First-principles data

When BaLaGa4 (P6/mmm) is calculated with PBEsol, the incompressibility is 55 GPa.
We ran PBEsol on Co2NiGe2 (R3m, No. 160) and found that its incompressibility is 187 GPa.
When ordered K0.5Na1.5Te (P-4m2, No. 115) is calculated with PET-OMat-S (machine-learned potential), the incompressibility is 18 GPa.
We ran HSE06 on TaMoCN (P-3m1, No. 164) and found that its incompressibility is 350 GPa.